Q: What does DFT-r2SCAN give for an O atom (neighbours Ga at 1.84 Å (which has 4 O), In at 2.11 Å (5 O), In at 2.22 Å (5 O)) in non-crystalline In–Ga–Zn oxide with [In]:[Ga]:[Zn] = 2:2:1 (defect-free, quenched sample 6) (remark: not checked against measurements; a learned potential made the glass)?
A: The initial-state O 1s binding-energy shift (relative to its element's mean in the defect-free film) is -0.01 eV.

Q: What does DFT-r2SCAN give for an O atom (bonded to 3 In and 1 Ga; 3.92 Å from the defect) at an O vacancy (charge +2; the missing O was bonded to 3 In and 1 Ga; nearest metals In at 2.1 Å, Ga at 2.1 Å, In at 2.4 Å, In at 2.7 Å and Ga at 3.1 Å) in amorphous In-Ga oxide (In:Ga = 2:1) (remark: not checked against measurements; a learned potential made the glass; without the cell's charged background, about 0.2 eV higher per unit of positive charge; with the core hole its sign may differ)?
A: The initial-state O 1s binding-energy shift (relative to its element's mean in the defect-free film) is -0.05 eV and the initial-state O 1s binding-energy shift (relative to the same atom without the defect) is 0.07 eV.